At the RPBE level, interstitial H at the (101) twin boundary of C54-TiSi₂ (1.24 solute atoms per nm², with a the shortest axis and c the longest) (remark: not checked against measurements; the solute's site lies off the boundary plane) shows a ΔE_seg, most stable site, referenced to the like site in bulk TiSi₂ (negative for binding) of 0.08 eV.